First-principles data

Calculations on P4/nmm LaOF(101) on P63/mmc MoS2(0001) with r²SCAN+rVV10 with HSE06 band edges yield a VBM of LaOF relative to MoS2 of -0.932 eV and a CBM of LaOF relative to MoS2 of 4.02 eV. With HSE06+SOC, we obtain for Cd0.75Zn0.25Se/MgSe, strained to Cd0.75Zn0.25Se (001) a CBM of MgSe relative to Cd0.75Zn0.25Se of 1.12 eV, a VBM of Cd0.75Zn0.25Se relative to MgSe of 0.809 eV, a computed band gap of Cd0.75Zn0.25Se of 1.54 eV and a computed band gap of MgSe of 3.47 eV. Calculations on the C-type Dy2O3(110)/cubic Y2O3(110) heterointerface with r²SCAN+rVV10 with HSE06 band edges (remark: 4f levels left out) yield a VBM of Dy2O3 relative to Y2O3 of 0.131 eV and a CBM of Dy2O3 relative to Y2O3 of -0.0556 eV. With r²SCAN with HSE06 band edges, we obtain for Al2O3 with a RuTa overlayer (remark: a learned potential made the glass; doubtful) a φBp of 4.36 eV. With r²SCAN+rVV10, we obtain for Fm-3m K2SiF6(111) on P42/mnm SnO2(101) an interface separation energy of 0.368 J m⁻², a shortest interatomic distance across the interface of 2.80 Å and an interfacial dipole energy of -0.404 eV. With r²SCAN+rVV10 with HSE06 band edges, we obtain for the cubic BaZrO3(100)/orthorhombic Na3AgO2(110) heterointerface a VBM of BaZrO3 relative to Na3AgO2 of -1.47 eV and a CBM of BaZrO3 relative to Na3AgO2 of 0.914 eV. Calculations on Cmc21 Bi2SiO5(100) on Cmc21 Bi2GeO5(100), fit 3 with r²SCAN+rVV10 yield an interface separation energy of 1.36 J m⁻², a shortest interatomic distance across the interface of 2.25 Å and an interfacial dipole energy of 0.264 eV. Calculations on orthorhombic BaAg2(011)/tetragonal Ti5Si4(100) with r²SCAN+rVV10 yield an interface separation energy of 1.72 J m⁻², a shortest interatomic distance across the interface of 2.51 Å and a V_CPD of -1.56 eV. With r²SCAN, we obtain for the strontium gallium oxide SrGa12O19 (P6_3/mmc, No. 194) a magnetic moment of 0.0 μB/atom. Calculations on cubic Fe(110)/trigonal CaO2H2(0001), lattice match 2 with r²SCAN+rVV10 yield a shortest interatomic distance across the interface of 2.05 Å and an interfacial dipole energy of 2.70 eV. Calculations on trigonal Ti2O(01-11) deposited on hexagonal Li3P(10-10) with r²SCAN+rVV10 with HSE06 band edges (remark: this method failed a lab check: a barrier's change between two metals on one substrate) yield a φBn of -0.143 eV and a φBp of 1.43 eV. With r²SCAN+rVV10 with HSE06 band edges, we obtain for the 6H SiC(0001)B/orthorhombic ZnGeN2(100) heterointerface a VBM of SiC relative to ZnGeN2 of 0.847 eV and a CBM of SiC relative to ZnGeN2 of 0.497 eV.